1. atomic Al adsorbed on Al/Ni-terminated NiAl(110) precovered with 6.4 O per nm², 0.94 nm² surface supercell: RPBE//rev-vdW-DF2 (remark: the same calculation in rev-vdW-DF2 missed its lab check on clean surfaces; the search may have missed a lower arrangement of the layer) formation energy, Al(s) reference -0.29 eV, ΔΔE_ads vs. clean surface (positive = weaker binding) -0.62 eV
2. atomic Mo adsorbed on Si-terminated hexagonal MoSi2(10-11): optB88-vdW//rev-vdW-DF2 (remark: the same calculation in rev-vdW-DF2 missed its lab check) formation energy, Mo(s) reference 0.98 eV
3. CH2CNHCH adsorbed on Ru(0001): r²SCAN+rVV10//rev-vdW-DF2 (remark: the same calculation in rev-vdW-DF2 missed its lab check) E$_{f}$ [CH$_{4}$(g)/NH$_{3}$(g)/H$_{2}$(g) reference] 3.00 eV
4. Ta(CO)$_{3}$/Al$_{3}$Ta(110) (Al-terminated): rev-vdW-DF2 (remark: this method missed its lab check) E$_{f}$ (vs. Ta(s), CH$_{4}$(g), H$_{2}$O(g), H$_{2}$(g)) 4.50 eV
5. O$_{2}$ interstitial in amorphous InGaZnO$_{4}$, site: beside a void, form at q = 0: triplet O$_{2}$, metal bonds: none on either O, E$_{C}$ − E$_{F}$ = 0 eV, reference: O$_{2}$(g): HSE06 (remark: a learned potential made the glass; not checked against measurements, and a related check on crystals missed; without dispersion; one site in one model) E^f (q = 0) 0.24 eV
6. O$_{2}$ interstitial in amorphous Ga$_{2}$O$_{3}$, site: beside a void, form at q = 0: triplet O$_{2}$, metal bonds: none on either O, E$_{C}$ − E$_{F}$ = 0 eV, reference: O$_{2}$(g): HSE06 (remark: a learned potential made the glass; not checked against measurements, and a related check on crystals missed; without dispersion; one site in one model) E^f (q = 0) 0.64 eV, E^f (q = -1) -0.23 eV, E^f (q = -2) -1.21 eV
7. N occupying the oxygen site in amorphous 1:1:2 In-Ga-Zn oxide, in place of an O atom that was bonded to Zn at 1.92 and 1.95 Å and In at 2.11 Å, Fermi level at the bottom of the conduction band, with 1/2 N$_{2}$ and 1/2 O$_{2}$ as references: HISS (remark: a learned potential made the glass; not checked against measurements, and a related check on crystals missed; one site in one model; includes a lasting rearrangement of the glass) E^f (q = +1) 5.37 eV
8. Al(CH3)Cp adsorbed on Al/Co-terminated CoAl(110): rev-vdW-DF2 (remark: this method missed its lab check) formation energy referenced to solid Al and gas-phase CH$_{4}$ and H$_{2}$ 3.59 eV
9. interstitial H near the interface of amorphous HfO2 on amorphous InGa3Zn2O8, 3.8 Å into the amorphous HfO2 from interface 2, bonded to 1 O at charge +1, bonded to 3 Hf at charge -1, Fermi level at the VBM of amorphous InGa3Zn2O8, against H2 molecules: r2SCAN (remark: one site in one model; includes a wider rearrangement of the stack; not checked against measurements) defect formation energy E$_{f}$ for q = -1 3.29 eV
10. N dopant at the O site of amorphous Ga-Zn-O with cation ratio Ga:Zn = 1:5, in place of an O atom that was bonded to Ga at 1.80 and 1.82 Å and Zn at 1.96 Å, Fermi level at the bottom of the conduction band, with 1/2 N$_{2}$ and 1/2 O$_{2}$ as references: HISS (remark: a learned potential made the glass; not checked against measurements, and a related check on crystals missed; one site in one model; includes a lasting rearrangement of the glass) E^f (q = +1) 7.02 eV
11. surface-bound CCHCHCC on (001)-oriented, Mo/N-terminated beta-phase Mo$_{2}$N: r²SCAN+rVV10//rev-vdW-DF2 (remark: the same calculation in rev-vdW-DF2 missed its lab check) ΔE$_{form}$ (ref. CH$_{4}$(g) and H$_{2}$(g)) 6.03 eV
12. Ru(CH3C(CH2)C(CH2)CH2)(CO)3 adsorbed on Al-terminated RuAl(100): RPBE//rev-vdW-DF2 (remark: the same calculation in rev-vdW-DF2 missed its lab check; some starts fell apart, so it may be short-lived) E$_{f}$ (vs. Ru(s), CH$_{4}$(g), H$_{2}$O(g), H$_{2}$(g)) 11.78 eV
13. F dopant at the O site of amorphous In-Ga-O with cation ratio In:Ga = 1:2, O site with Ga–O = 1.83 Å and In–O = 2.06, 2.15 Å before defect formation, E$_{F}$ = E$_{CBM}$, chemical potentials from ½F$_{2}$ and ½O$_{2}$: r2SCAN (remark: a learned potential made the glass; not checked against measurements; one site in one model) E^f (q = +1) -0.55 eV, E^f (q = -1) 0.12 eV
14. Cl_i defect in amorphous In-Ga-Zn oxide, cation ratio In:Ga:Zn = 4:2:3, where at net charge -1 it sits as a chloride ion forming a 2.39 Å Cl–Zn bond plus 2.78 Å and 2.82 Å Cl–In bonds, electron chemical potential at the CBM, referred to (1/2)Cl$_{2}$: HSE06 (remark: a learned potential made the glass; not checked against measurements; one site in one model) E^f (q = -1) -1.29 eV
15. CH$_{2}$NH$_{2}$ adsorbed on the Co (0001) facet: optB88-vdW//rev-vdW-DF2 (remark: the same calculation in rev-vdW-DF2 missed its lab check) E$_{f}$ [CH$_{4}$(g)/NH$_{3}$(g)/H$_{2}$(g) reference] 0.63 eV
16. F_i defect in amorphous In-Ga-Zn oxide, cation ratio In:Ga:Zn = 1:2:1, fluoride when the charge is -1, with F bonds of 1.98 Å to Zn, 1.99 Å to Ga and 2.10 Å to a second Zn, Fermi level at the CB minimum, μ_F taken from ½F$_{2}$: DD-PBE0 (remark: a learned potential made the glass; not checked against measurements; one site in one model) E^f (q = -1) -3.73 eV
17. cyclo[C(CH)CHCHCHCH] adsorbed on Rh(111): r²SCAN+rVV10//rev-vdW-DF2 (remark: the same calculation in rev-vdW-DF2 missed its lab check; the slab's lower magnetic state isn't used) ΔE$_{form}$ (ref. CH$_{4}$(g) and H$_{2}$(g)) 5.71 eV
18. OH adsorbed on Si-terminated Mo3Si(110): r²SCAN+rVV10//rev-vdW-DF2 (remark: the same calculation in rev-vdW-DF2 missed its lab check) ΔE$_{form}$ (ref. H$_{2}$O(g) and H$_{2}$(g)) -0.83 eV
19. Al(Me-amd)Cl adsorbed on Al/Rh-terminated RhAl(110), Me-amd: N,N'-dimethylacetamidinate: rev-vdW-DF2 (remark: this method missed its lab check) ΔE$_{form}$, energy zero set by solid Al and CH$_{4}$, NH$_{3}$, HCl and H$_{2}$ gases 0.28 eV
20. surface-bound SiFI on silicon-terminated C54-TiSi$_{2}$(111): rev-vdW-DF2 (remark: this method missed its lab check; some starts fell apart, so it may be short-lived) formation energy relative to HF(g), SiH$_{4}$(g), HI(g) and H$_{2}$(g) -2.48 eV
21. an N vacancy near the interface of Si3N4 on the polar faces of Al0.25Ga0.75N, 5.3 Å into the amorphous Si3N4 from interface 2, the N face, (000-1), of Al0.25Ga0.75N against Si3N4, at a site bonded to 3 Si, Fermi level at the VBM of Al0.25Ga0.75N, against N2 molecules: r2SCAN (remark: one site in one model; not checked against measurements) defect formation energy E$_{f}$ for q = -1 5.40 eV
22. N on O's site in amorphous In-Zn oxide (In:Zn = 1:1), at an O site originally bonded to In at 2.10 Å, In at 2.14 Å, In at 2.17 Å, In at 2.18 Å, Fermi level at the conduction band minimum, against ½N2 and ½O2: HSE06 (remark: a learned potential made the glass; not checked against measurements, and a related check on crystals missed; one site in one model) E^f (q = +1) 4.98 eV, E^f (q = -1) 4.06 eV
23. Mo–(cyclic C(CHCH$_{3}$)CHCHCHCHCH) fragment on the Mo(110) surface: rev-vdW-DF2 (remark: this method missed its lab check) formation energy referenced to solid Mo and gas-phase CH$_{4}$ and H$_{2}$ 6.13 eV
24. CH$_{2}$N/NiSi$_{2}$(111) (Si-terminated): optB88-vdW//rev-vdW-DF2 (remark: the same calculation in rev-vdW-DF2 missed its lab check) E$_{f}$ [CH$_{4}$(g)/NH$_{3}$(g)/H$_{2}$(g) reference] 1.45 eV